TmBe13 (Fm-3c): theory against experiment

### Density
| source | value | notes |
|---|---|---|
| measured | 3.589 g/cm³ | X-ray density |
| r²SCAN | 3.65 g/cm³ | calculated |